First-principles data

1. Hg3TiMoO2F8 in P-1: r2SCAN with independent particles and HSE06's gap, where absorption reaches 1 per μm (remark: by direct transitions alone, 0.04 eV above the indirect gap) photon energy at α = 1 × 10⁴ cm⁻¹ 3.24 eV